Simulation summary

1. Pt3Ag (P-6m2), neutral N interstitial, 36-atom cell: r2SCAN maximum host-atom displacement Δr_max 0.107 Å
2. Au2Ag2SnBi (I4mm), neutral Bi vacancy defect, 30-atom cell: HSE06 near-Fermi-level density of states (DOS, window half-width ≈ 0.4 eV) 0.306 states/eV per atom
3. SrSnS2(100) slab (Pmn2_1), 6.2 Å film: HISS electron work function 3.38 eV
4. YBiO4 (C2/c), (010) surface, 16.6 Å film: LDA (remark: doubtful: it includes the strain energy of another functional's geometry) surface energy per unit area 1.62 J/m²
5. Pd8SbTe2, (100)-oriented slab, about 7 Å thick (on the ordered crystal's own axes), with Se for the outermost Te: HSE06 (remark: doubtful) electron work function 4.78 eV
6. MgCd2Hg2Te5 (Cm), In-for-Cd substitution (site 2 of 2), 1 in 6: r2SCAN+D4 calculated maximum bandgap in the neighbourhood of the Fermi energy 0.287 eV, calculated gap between the highest occupied and lowest unoccupied levels 0.000 eV
7. Pb2CdSeTe2 (C2/m), (110) surface, 4.2 Å film: HSE06 calculated E_gap 2.06 eV
8. RbTlI2 (R3m): HISS calculated minimum direct energy gap 3.913 eV
9. NbCo2 (P63/mmc), (10-10) surface, 8.2 Å film: PBEsol electron work function 4.31 eV
10. Ti2W2CN (I-4m2), (100) surface, 8.4 Å film: HSE06 (remark: doubtful: it includes the strain energy of another functional's geometry) surface energy per unit area 2.26 J/m²
11. SrZrO3 (Pnma), Rb substituting for Sr, 1 in 8: PBEsol substitutional energy 4.93 eV
12. Cu4MnTeSe3 (Cm): PBEsol total magnetic moment per atom 0.33 μB per atom
13. La2Pt2In (P4/mbm): r2SCAN unit-cell parameter a 7.950 Å, c 3.919 Å
14. Pb4CdS5 (I4/m), (100) surface, 9.2 Å film: HSE06 surface energy per unit area 0.29 J/m²
15. Mg2Pd5P2 (P4/mmm), Li-for-Pd substitution (14-fold site), 1 in 20: r2SCAN+SOC (remark: doubtful: it includes the strain energy of another functional's geometry) substitutional energy 0.31 eV
16. Zr6IrBi2 (P-62m): PBEsol near-Fermi-level density of states (DOS, window half-width ≈ 0.4 eV) 0.824 states/eV per atom
17. Sc3Al3WO12 (R3), neutral Al vacancy defect, 38-atom cell: HSE06 calculated maximum bandgap in the neighbourhood of the Fermi energy 2.990 eV, calculated gap between the highest occupied and lowest unoccupied levels 2.990 eV, total spin moment per cell 1 μB, max. atomic spin moment ms 0.695 μB
18. LaNiRuGe2 (I-4m2): SevenNet-l3i5 (machine-learned potential) lowest Γ-point phonon frequency excluding acoustic modes (imaginary reported as negative) 83.98 cm^-1
19. BiSb5Te9 (P3m1), neutral Sb vacancy defect (site 3 of 5), 45-atom cell: rev-vdW-DF2 (remark: doubtful) total spin moment per cell 0.009 μB, max. atomic spin moment ms 0.001 μB
20. Ti3Ag3S8 (R-3m), neutral Ti antisite on the Ag site (4-fold site), 28-atom cell, from the pure elements: PBEsol E_f -2.33 eV
21. GeSiC (P1), As-for-Ge substitution (site 3 of 4), 1 in 8: PET-OMat-S (machine-learned potential) substitutional energy 0.57 eV
22. V3WCr (C2/m), (001) surface, 11.7 Å film: PET-OMat-S (machine-learned potential) surface energy per unit area 2.83 J/m²
23. Y8Si5As (I-4), neutral Y vacancy (site 1 of 2), 28-atom cell: LDA near-Fermi-level density of states (DOS, window half-width ≈ 0.4 eV) 0.459 states/eV per atom
24. WIr8 (I4/mmm): PBEsol near-Fermi-level density of states (DOS, window half-width ≈ 0.4 eV) 0.794 states/eV per atom